| Crystal | Space group | System | Functional | Remark | Result |
|---|---|---|---|---|---|
| InGa5AlSb7 | Cm | neutral vacancy on the gallium sublattice (V(Ga)) (site 3 of 5), simulation box of 42 atoms | LDA | doubtful: the moment doesn't fit the electron count, so bands are partly filled on this k-mesh | total spin moment m_s of the cell 0.664 Bohr magnetons; maximum spin magnetic moment on a single atom 0.136 Bohr magnetons |
| HfTi2O6 | Cm | neutral vacancy on the titanium sublattice (V(Ti)) (site 1 of 2), simulation box of 36 atoms | r²SCAN+rVV10 | - | total spin moment m_s of the cell 4 Bohr magnetons; maximum spin magnetic moment on a single atom 0.765 Bohr magnetons |
| MgPtPd4 | Cmmm | - | MACE-MPA-0 (machine-learned potential) | - | atomic volume 15.6 A^3/atom |
| Co2Ni | I4/mmm | - | optPBE-vdW | - | magnetic moment per atom 1.25 μB/atom |
| Co3C2Se2O10 | C2/m | nickel-on-cobalt substitution (Ni(Co)) (site 1 of 2), 1 in every 6 substituted | GGA-PBEsol | doubtful: the moment doesn't fit the electron count, so bands are partly filled on this k-mesh | total spin moment m_s of the cell 16.5 Bohr magnetons; maximum spin magnetic moment on a single atom 2.534 Bohr magnetons |
| Rh8InGaAl6 | I4/mmm | - | r²SCAN | - | calculated energy band gap 0.00 eV |
| Ti3VO8 | Immm | - | rMS-RPBEl | - | calculated energy band gap 0.30 eV |
| Cs4IrO4 | C2/m | - | r²SCAN | - | shortest interatomic distance 1.928 angstrom |
| Fr2TlAlF6(110) | Fm-3m | 9.6 Å slab | HISS | - | calculated energy band gap 5.81 eV |
| ordered In0.25Ga0.5Al0.25As | P-42m | lead-on-indium substitution (Pb(In)), 1 in every 4 substituted | HSE | - | calculated maximum gap around the Fermi energy 0.933 eV; calculated electronic gap between occupied and empty levels 0.000 eV |
| Heusler NbCo2Al | - | iron-on-cobalt substitution (Fe(Co)), 1 in every 16 substituted | GGA-PBEsol | - | DOS near E_F (about ±0.4 eV) 0.528 states/eV per atom; spin polarisation in the vicinity of the Fermi level 25.44 %; total spin moment m_s of the cell 14.96 Bohr magnetons; maximum spin magnetic moment on a single atom 0.999 Bohr magnetons |
| Zr2FeSi2 | C2/m | (010) surface, 7.7 Å film | HSE | - | DOS near E_F (about ±0.2 eV) 0.394 states/eV per atom; spin polarisation in the vicinity of the Fermi level 2.87 %; maximum spin magnetic moment on a single atom 2.940 Bohr magnetons |